Calculated properties

At the LDA on r2SCAN+rVV10 geometries level, a freestanding Hf₀.₅Zr₀.₅O₂ membrane with (100) faces and 6 cation layers, derived from the polar oIII polymorph (Pca2_1) (P ∥ c, alternating Hf/Zr planes, 1×2 supercell, unpassivated, 2 Ga_Hf + 1 V_O per 51 Å² cell, dopants in the subsurface cation layer of the face with the lower pre-doping vacuum level) (remark: the same calculation in r2SCAN+rVV10 missed its lab check; the doped film is only metastable; the doped film is only metastable with the dopants in the middle) shows a segregation energy of Ga from the film's middle, negative if favorable of -0.578 eV per Ga.